DFT results

According to DFT (PBEsol), neutral v_Pb (site 2 of 2) in lead titanium tin oxide (Pb2TiSnO6) (R3) (30-atom cell, from the pure elements) has a defect formation energy of 3.91 eV.
According to HSE06 hybrid DFT, a neutral Pd vacancy (next to 4 Au, 5 Pd and 3 Zr) in ZrPd6Au2 (C2/m) (36-atom cell, from the pure elements) (remark: doubtful: it includes the strain energy of another functional's geometry) has a defect formation energy of 1.82 eV.
At the MACE-MPA-0 (machine-learned potential) level, neutral v_Sn (6-fold site) in ruthenium tin sulfide (Ru3Sn2S2) (R-3m) (28-atom cell, from the pure elements) shows a defect formation energy of 2.01 eV.
At the PET-OMat-S (machine-learned potential) level, a neutral Mn-on-Hf antisite in Hf2MnPd9 (P4/mmm) (24-atom cell, from the pure elements) shows a defect formation energy of 2.67 eV.
According to DFT-LDA, neutral v_Pt (next to 5 Pt and 5 Ti) in Ti-Pt compound Ti3Pt5 (P4/mmm) (32-atom cell, Pt-rich) (remark: doubtful: it includes the strain energy of another functional's geometry) has a defect formation energy of 2.26 eV.
At the GAM level, a neutral Cu vacancy in Ti5CuAl4 (P4/mmm) (40-atom cell, from the pure elements) (remark: doubtful: it includes the strain energy of another functional's geometry) shows a defect formation energy of 2.40 eV.
According to PET-OMAD-S (machine-learned potential), neutral Si_Al in sodium aluminum silicide (NaAlSi) (P4/nmm) (24-atom cell, from the pure elements) has a defect formation energy of 0.62 eV.
At the r²SCAN+rVV10 level, neutral Ti_Co in Ti-Co compound Ti5Co3 (P63/mcm) (32-atom cell, Co-rich) shows a defect formation energy of 1.79 eV.
At the DFT (PBEsol) level, a neutral Ru vacancy in MoRu4Al3 (P4/mmm) (32-atom cell, from the pure elements) shows a defect formation energy of 2.17 eV.
At the PET-OMat-S (machine-learned potential) level, a neutral W vacancy in WFeIr2 (P4/mmm) (32-atom cell, from the pure elements) shows a defect formation energy of 2.07 eV.
According to r2SCAN meta-GGA, a neutral C interstitial in YNi3AlB (P6/mmm) (36-atom cell, from the pure elements) has a defect formation energy of 1.95 eV.
According to PET-OMat-S (machine-learned potential), neutral v_Se (next to 1 Hf and 2 Sn) in HfSn3S5Se3 (Pm) (36-atom cell, from the pure elements) (remark: doubtful: it includes the strain energy of another functional's geometry) has a defect formation energy of 1.41 eV.
According to HSE06 hybrid DFT, neutral v_Cu in Cu-Hf-Sn compound Cu4Hf3Sn4 (I-42m) (33-atom cell, from the pure elements) (remark: doubtful: it includes the strain energy of another functional's geometry) has a defect formation energy of 1.35 eV.
At the HSE06 hybrid DFT level, a neutral Mg interstitial in MgNi2AsO6 (R3) (40-atom cell, from the pure elements) (remark: doubtful: it includes the strain energy of another functional's geometry) shows a defect formation energy of -4.79 eV.
According to MS-B86bl, neutral v_Ni (12-fold site) in Mg-Ni compound MgNi3 (P-4m2) (24-atom cell, Mg-rich) (remark: doubtful: it includes the strain energy of another functional's geometry) has a defect formation energy of 1.16 eV.
According to r²SCAN+D3(BJ)-ATM, neutral In_Ga (site 1 of 2) in indium gallium nitride (InGaN2) (Cc) (32-atom cell, from the pure elements) has a defect formation energy of 1.10 eV.
At the PET-MAD-S 1.6 (machine-learned potential) level, a neutral Sn vacancy in Pt9AlSn2 (P4/mmm) (24-atom cell, from the pure elements) shows a defect formation energy of 2.46 eV.
According to r2SCAN meta-GGA, neutral v_W in W-Ni-Ga compound WNi6Ga (P4/mmm) (32-atom cell, from the pure elements) has a defect formation energy of 0.90 eV.
According to r2SCAN meta-GGA, neutral Au_Cu in Pd-Au-Cu compound Pd5Au2Cu (Pbam) (32-atom cell, from the pure elements) has a defect formation energy of 0.15 eV.
According to PET-OMAD-S (machine-learned potential), neutral v_In (10-fold site) in In-Al compound In5Al (Fmmm) (24-atom cell, In-rich) has a defect formation energy of 0.32 eV.
According to HSE06 hybrid DFT, a neutral Pt-on-Al antisite in PtPd2Al (Fmmm) (32-atom cell, from the pure elements) (remark: doubtful: it includes the strain energy of another functional's geometry) has a defect formation energy of 3.75 eV.
According to SevenNet-l3i5+D3(BJ) (machine-learned potential), neutral H_i in CaSb2O4 (C2/m) (28-atom cell, from the pure elements) has a defect formation energy of 0.14 eV.
According to PET-OMat-S+D3(BJ) (machine-learned potential), a neutral B interstitial in Mg3BN3 (P63/m) (28-atom cell, from the pure elements) has a defect formation energy of 3.38 eV.
According to HSE06+D3(BJ), neutral v_Ge (site 1 of 2) in GeNO2 (Pm) (32-atom cell, from the pure elements) (remark: doubtful: it includes the strain energy of another functional's geometry) has a defect formation energy of 12.47 eV.
At the HSE06 hybrid DFT level, neutral v_Ca in calcium indium nitride (CaInN) (P4/nmm) (24-atom cell, from the pure elements) (remark: doubtful: it includes the strain energy of another functional's geometry) shows a defect formation energy of 5.40 eV.
At the HSE06 hybrid DFT level, neutral H_i in La-Rh-Sn compound La6RhSn2 (P31m) (27-atom cell, from the pure elements) (remark: doubtful: it includes the strain energy of another functional's geometry) shows a defect formation energy of -1.03 eV.
At the optPBE-vdW level, neutral Sb_As (site 1 of 2) in Ga4PAs2Sb (Pm) (32-atom cell, from the pure elements) (remark: doubtful: it includes the strain energy of another functional's geometry) shows a defect formation energy of 0.75 eV.
According to DFT-LDA, a neutral Ge vacancy (site 5 of 5) in Ge13Si (R3) (42-atom cell, Si-rich) (remark: doubtful: it includes the strain energy of another functional's geometry) has a defect formation energy of 2.66 eV.
At the DFT (PBEsol) level, neutral v_Pd (4-fold site) in Sr-Pt-Pd-Ga compound Sr2PtPd3Ga4 (P-4m2) (30-atom cell, from the pure elements) shows a defect formation energy of 1.14 eV.
At the DFT (PBEsol) level, neutral Va_W in V-W compound V3W (P4/mmm) (32-atom cell, W-rich) shows a defect formation energy of 3.42 eV.
At the r2SCAN meta-GGA level, neutral v_Ga (site 3 of 4) in Ga2PAs (Pmc21) (32-atom cell, from the pure elements) shows a defect formation energy of 3.82 eV.
According to HSE06 hybrid DFT, neutral v_Sr in Sr-Hg-Sn compound SrHgSn (Cmc21) (24-atom cell, from the pure elements) (remark: doubtful: it includes the strain energy of another functional's geometry) has a defect formation energy of 2.40 eV.